Simulation summary

cubic BaTaO$_{3}$ (Pm$\bar{3}$m, #221) by r²SCANh -> magnetic moment 0.07 μB per atom
cubic Ba$_{3}$InO (Pm$\bar{3}$m, #221) by DFT (r2SCAN) (remark: the magnetic order is undecided) -> magnetic moment 0.00 μB per atom
zircon-type dysprosium orthovanadate by r²SCAN+rVV10 (remark: 4f moments left out) -> magnetic moment 0.00 μB per atom
tetragonal Pb$_{3}$Ti$_{2}$O$_{7}$ (I4/mmm, #139) by DFT (r2SCAN) -> magnetic moment 0.00 μB per atom
GeSiSe3 (P21/c) by r²SCAN+D4 -> magnetic moment 0.00 μB per atom
tetragonal TiRhZn (P4/nmm, #129) by DFT (r2SCAN) -> magnetic moment 0.00 μB per atom
trigonal LiGeSbSe$_{3}$ (P3m1, #156) by r²SCAN+rVV10 -> magnetic moment 0.00 μB per atom
ScMo (P4/nmm) by DFT (r2SCAN) -> magnetic moment 0.00 μB per atom
VF2 (P42/mnm) by DFT (r2SCAN) -> magnetic moment 0.00 μB per atom
orthorhombic K$_{2}$MnSe$_{2}$ (Ibam, #72) by DFT (r2SCAN) -> magnetic moment 0.00 μB per atom
Na2SiS3 (Cmc21) by r²SCAN+rVV10 -> magnetic moment 0.00 μB per atom
tetragonal CaFeO$_{2}$ (P$\bar{4}$2$_{1}$m, #113) by r²SCAN+U -> magnetic moment 0.00 μB per atom
tetragonal Ca$_{5}$Ag$_{2}$Bi (I4/mcm, #140) by DFT (r2SCAN) -> magnetic moment 0.06 μB per atom
orthorhombic ZnP (Pbca, #61) by DFT (r2SCAN) -> magnetic moment 0.00 μB per atom
orthorhombic V$_{12}$CrSi$_{3}$ (Pmmm, #47) by DFT (r2SCAN) (remark: the magnetic order is undecided) -> magnetic moment 0.06 μB per atom
cubic Sr$_{3}$Ir$_{4}$Ga$_{4}$ (I$\bar{4}$3m, #217) by DFT (r2SCAN) -> magnetic moment 0.00 μB per atom